r²SCAN-D4/SMD//B3LYP-D4 predicts that the aqueous cleavage of the Zn-O bond of Zn(OH)(H2O)2-OIn(OH)2(H2O) (a cluster model of an oxide of In, Ga, Zn or Sn, such as IGZO or ITO) by oxalic acid (3 additional explicit water molecules, 1 M etchant, pathway in which the metal first binds the incoming group) (remark: this method missed its lab check; the change with temperature is unreliable; rough, as its top isn't a saddle; the metal has fewer neighbors than in many solids, so may react far more easily than its film; the metal may hold too few waters; ωB97M-V's barriers on metals are below measured ones; forms with a further bridge, which can be much lower, were left out) has a common logarithm of the transition-state theory (TST) rate per bond per second in 1 molar etchant at 80 °C of 6.9. r²SCAN-D4/SMD//B3LYP-D4 gives the aqueous cleavage of the Al-O bond of [Al(OH)3-OSi(OH)3]⁻ (a cluster model of a silicate of Al) by water (pure-water hydrolysis, 3 explicit water molecules added) (remark: this method missed its lab check; the change with temperature is unreliable; the metal has fewer neighbors than in many solids, so may react far more easily than its film; the metal may hold too few waters; ωB97M-V's barriers on metals are below measured ones; forms with a further bridge, which can be much lower, were left out) a log10(k_Eyring/s⁻¹) per bond at 80 °C in pure water of 4.5 and a log10(k_Eyring/s⁻¹) per bond at 160 °C in pure water of 4.1.